DFT results

Within DFT (r2SCAN), La₃Rh₂Al₄ (#12) is found to have an ε2^inter(0.5 eV) of 62, an ε2^inter(0.75 eV) of 44, an ε2^inter(1 eV) of 41, an ε2^inter(1.25 eV) of 33, an ε2^inter(1.5 eV) of 29 and an ε2^inter(2 eV) of 17.